Computed values

We ran r2SCAN on a Zn atom (neighbours O at 1.80, 1.88 and 2.09 Å; nearest metal Ga at 2.83 Å; 2.53 Å from the defect) at an O vacancy (charge +2; the missing O was bonded to 1 In and 2 Zn; nearest metals In at 2.3 Å, Zn at 2.5 Å, Zn at 2.8 Å, Ga at 3.2 Å and Ga at 3.4 Å) in InGaZnO4 in a low-density amorphous state at 4.75 g/cm³ (remark: not checked against measurements; a learned potential made the glass; without the cell's charged background, about 0.2 eV higher per unit of positive charge; with the core hole its sign may differ) and found that its Zn 1s BE shift (initial state only) vs. mean Zn BE of the defect-free film is 1.66 eV and its initial-state chemical shift of the Zn 1s XPS binding energy from the same atom's defect-free value is 1.79 eV.
When a Zn atom (neighbours O at 1.88, 1.89 and 1.93 Å; nearest metal Ga at 2.77 Å; 2.05 Å from the defect) at an O vacancy (charge +2; the missing O was bonded to 1 In and 3 Zn; nearest metals Zn at 1.9 Å, Zn at 2.1 Å, In at 2.2 Å, Zn at 2.5 Å and Zn at 3.6 Å) in amorphous In-Ga-Zn oxide (In:Ga:Zn = 1:1:4) is calculated with r2SCAN (remark: not checked against measurements; a learned potential made the glass; without the cell's charged background, about 0.2 eV higher per unit of positive charge; with the core hole its sign may differ), the Zn 1s BE shift (initial state only) vs. mean Zn BE of the defect-free film is 1.36 eV and the initial-state chemical shift of the Zn 1s XPS binding energy from the same atom's defect-free value is 1.40 eV.